Calculated properties

r2SCAN with HSE06 band edges predicts that a manganese dopant on a magnesium site (MnMg) in MoMgSr2O6 in I4/m has a no. of unpaired e⁻ (charge +4) of 3, a no. of unpaired e⁻ (charge +2) of 3, a no. of unpaired e⁻ (charge +1) of 4 and a no. of unpaired e⁻ (charge 0) of 5. r2SCAN+rVV10 with HSE06 band edges gives an indium dopant on a cadmium site (InCd) in Sn3CdCs2Se8 in P2_12_12_1 (remark: further charges may be stable) a no. of unpaired e⁻ (charge +1) of 0.00 and a no. of unpaired e⁻ (charge 0) of 1. r2SCAN with HSE06 band edges predicts that a germanium dopant on a phosphorus site (GeP) in Zn7P10 in Fdd2 (Wyckoff 16b, (x, y, z) = (0.05, 0.37, 0.6)) has a no. of unpaired e⁻ (charge +1) of 0.00, a no. of unpaired e⁻ (charge 0) of 1 and a no. of unpaired e⁻ (charge -1) of 0.00. r2SCAN with HSE06 band edges gives a molybdenum dopant on a vanadium site (Mo_V) in VGaO4 in Cmcm (remark: further charges may be stable) a no. of unpaired e⁻ (charge +1) of 0.00 and a no. of unpaired e⁻ (charge 0) of 1.